Calculated properties

| compound | case | theory | remark | result |
|---|---|---|---|---|
| isolated Ni atom on substrate-free 1H-MoS$_{2}$ single layer with a same-side S vacancy pair on nearest-neighbour sites of the upper face | - | HSE06+rVV10 on r2SCAN+rVV10 geometries | the same calculation in r2SCAN+rVV10 missed its lab check; the top is a crossing of two electronic states | energy at the top of the pass-through barrier, relative to the atom far from the sheet -0.33 eV; transition-state energy of through-layer migration, adatom on the pristine layer as reference 1.98 eV |
| one Sn atom on free-standing monolayer 1H-MoS2 with two neighbouring empty S columns | - | rev-vdW-DF2 on r2SCAN+rVV10 geometries | the same calculation in r2SCAN+rVV10 missed its lab check | energy at the top of the pass-through barrier, relative to the atom far from the sheet -0.94 eV; transition-state energy of through-layer migration, adatom on the pristine layer as reference 0.27 eV |
| single Cu atom on freestanding pristine monolayer GaS | - | r2SCAN+rVV10 | this method missed its lab check; may not be converged | energy at the top of the pass-through barrier, relative to the atom far from the sheet -0.70 eV; energy change on moving one Cu atom from the bulk to the transition state for crossing the sheet 3.43 eV |
| single Nb atom on freestanding pristine monolayer InSe | - | rev-vdW-DF2 on r2SCAN+rVV10 geometries | the same calculation in r2SCAN+rVV10 missed its lab check; the highest hop lies on one face, not in the crossing | energy at the top of the pass-through barrier, relative to the atom far from the sheet -3.24 eV |
| lone manganese atom on a free-standing one-layer 1T-PtSe$_{2}$ membrane with two Se vacancies, one in each face and as near each other as possible | - | RPBE on r2SCAN+rVV10 geometries | the same calculation in r2SCAN+rVV10 missed its lab check | energy at the top of the pass-through barrier, relative to the atom far from the sheet -2.85 eV; transition-state energy of through-layer migration, adatom on the pristine layer as reference -1.43 eV |
| one Mo atom on substrate-free monolayer 1H-WS$_{2}$ with an isolated O_S point defect in the top S sublayer | - | r2SCAN+rVV10 | this method missed its lab check | energy at the top of the pass-through barrier, relative to the atom far from the sheet 2.30 eV; energy change on moving one Mo atom from the bulk to the transition state for crossing the sheet 8.29 eV; transition-state energy of through-layer migration, adatom on the pristine layer as reference 3.11 eV |
| one Ir atom on free-standing monolayer h-BN with a six-atom hole (one ring) whose 6 rim atoms each carry one H | - | HSE06+rVV10 on r2SCAN+rVV10 geometries | the same calculation in r2SCAN+rVV10 missed its lab check; the top is a crossing of two electronic states | energy at the top of the pass-through barrier, relative to the atom far from the sheet -1.24 eV; transition-state energy of through-layer migration, adatom on the pristine layer as reference -0.34 eV |
| Li/GaS monolayer with one upper-face S monovacancy (one Li atom, no substrate) | - | rev-vdW-DF2 on r2SCAN+rVV10 geometries | the same calculation in r2SCAN+rVV10 missed its lab check | energy at the top of the pass-through barrier, relative to the atom far from the sheet -0.59 eV; transition-state energy of through-layer migration, adatom on the pristine layer as reference 0.62 eV |
| one tin atom on a suspended hexagonal BN single layer with one boron monovacancy | - | rev-vdW-DF2 on r2SCAN+rVV10 geometries | the same calculation in r2SCAN+rVV10 missed its lab check; the path didn't fully converge | energy at the top of the pass-through barrier, relative to the atom far from the sheet -3.77 eV; transition-state energy of through-layer migration, adatom on the pristine layer as reference -3.26 eV |
| isolated Pt atom on substrate-free 1H-WSe$_{2}$ single layer with a same-side Se vacancy pair on nearest-neighbour sites of the upper face | - | HSE06+rVV10 on r2SCAN+rVV10 geometries | the same calculation in r2SCAN+rVV10 missed its lab check; the path crosses beside the opening | energy at the top of the pass-through barrier, relative to the atom far from the sheet -1.37 eV; transition-state energy of through-layer migration, adatom on the pristine layer as reference 1.21 eV |
| Na single atom on pristine 1T-phase HfS$_{2}$ monolayer, free-standing | - | RPBE on r2SCAN+rVV10 geometries | the same calculation in r2SCAN+rVV10 missed its lab check; may not be converged | energy at the top of the pass-through barrier, relative to the atom far from the sheet 2.76 eV |
| single F atom on a pristine freestanding h-BN monolayer | - | r2SCAN+rVV10 | r2SCAN+rVV10 missed the one such barrier measured; bonds of the sheet break open | ΔE from the free atom to the saddle point for through-sheet diffusion 3.69 eV; energy relative to ½ F2 (at the transition state for passing through) 4.53 eV |
| lone molybdenum atom on a free-standing one-layer 1T-PtSe$_{2}$ membrane with two Se vacancies, one in each face and as near each other as possible | - | rev-vdW-DF2 on r2SCAN+rVV10 geometries | the same calculation in r2SCAN+rVV10 missed its lab check; may not be converged | energy at the top of the pass-through barrier, relative to the atom far from the sheet -4.50 eV; transition-state energy of through-layer migration, adatom on the pristine layer as reference -2.61 eV |
| one Cd atom on free-standing graphene with a four-atom hole (one C and its three neighbours) | - | r2SCAN+rVV10 | this method missed its lab check; the saddle is unconfirmed | energy at the top of the pass-through barrier, relative to the atom far from the sheet 1.02 eV; energy change on moving one Cd atom from the bulk to the transition state for crossing the sheet 2.34 eV; transition-state energy of through-layer migration, adatom on the pristine layer as reference 1.19 eV |
| single Al atom on a suspended 1T-PtSe$_{2}$ monolayer containing a single Pt vacancy | - | r2SCAN+rVV10 | this method missed its lab check | energy at the top of the pass-through barrier, relative to the atom far from the sheet -2.40 eV; energy change on moving one Al atom from the bulk to the transition state for crossing the sheet 1.33 eV; transition-state energy of through-layer migration, adatom on the pristine layer as reference -0.47 eV |
| one chromium atom on an unsupported 1H-WSe$_{2}$ monolayer with a pair of selenium vacancies stacked directly above one another in the two faces | - | rev-vdW-DF2 on r2SCAN+rVV10 geometries | the same calculation in r2SCAN+rVV10 missed its lab check; the top is a crossing of two electronic states | energy at the top of the pass-through barrier, relative to the atom far from the sheet -0.73 eV; transition-state energy of through-layer migration, adatom on the pristine layer as reference 0.16 eV |
| one Ti atom on free-standing nanoporous graphene with a H-terminated one-ring pore (6 C atoms removed, 6 rim atoms each bonded to one H) | - | rev-vdW-DF2 on r2SCAN+rVV10 geometries | the same calculation in r2SCAN+rVV10 missed its lab check | energy at the top of the pass-through barrier, relative to the atom far from the sheet -0.94 eV; transition-state energy of through-layer migration, adatom on the pristine layer as reference 0.82 eV |
| single Re atom on freestanding pristine monolayer 1H-WSe$_{2}$ | - | RPBE on r2SCAN+rVV10 geometries | the same calculation in r2SCAN+rVV10 missed its lab check; a second code binds it more weakly | energy at the top of the pass-through barrier, relative to the atom far from the sheet -0.02 eV |
| lone nickel atom on a free-standing one-layer 1H-WSe$_{2}$ membrane with one missing Se atom in the top face | - | rev-vdW-DF2 on r2SCAN+rVV10 geometries | the same calculation in r2SCAN+rVV10 missed its lab check; the path crosses beside the opening | energy at the top of the pass-through barrier, relative to the atom far from the sheet -1.59 eV; transition-state energy of through-layer migration, adatom on the pristine layer as reference 1.19 eV |
| single W atom on freestanding pristine monolayer 1H-MoSe$_{2}$ | - | r2SCAN+rVV10 | this method missed its lab check; the top is a crossing of two electronic states | energy at the top of the pass-through barrier, relative to the atom far from the sheet -1.32 eV; energy change on moving one W atom from the bulk to the transition state for crossing the sheet 7.04 eV |
| one Ta atom on free-standing monolayer 1T-PtSe2 with two Se vacancies, one in each face and as close as they can be | - | rev-vdW-DF2 on r2SCAN+rVV10 geometries | the same calculation in r2SCAN+rVV10 missed its lab check; may not be converged | energy at the top of the pass-through barrier, relative to the atom far from the sheet -7.34 eV |
| individual P atom on a suspended single-layer h-BN membrane with an isolated nitrogen monovacancy | the relaxed defect's two sides differ, and one is called the upper | r2SCAN+rVV10 | r2SCAN+rVV10 missed the one such barrier measured | ΔE from the free atom to the saddle point for through-sheet diffusion -5.02 eV; energy relative to an adatom on the pristine sheet (at the transition state for passing through) -4.88 eV |
| single Mg atom on freestanding pristine monolayer InSe | - | HSE06+rVV10 on r2SCAN+rVV10 geometries | the same calculation in r2SCAN+rVV10 missed its lab check; may not be converged | energy at the top of the pass-through barrier, relative to the atom far from the sheet 0.80 eV |
| one Fe atom on free-standing monolayer 1H-TaS2 with O in place of one S of the upper face | - | RPBE on rev-vdW-DF2 geometries | the same calculation in r2SCAN+rVV10 missed its lab check; the path crosses beside the opening | energy at the top of the pass-through barrier, relative to the atom far from the sheet -1.05 eV; transition-state energy of through-layer migration, adatom on the pristine layer as reference 2.50 eV |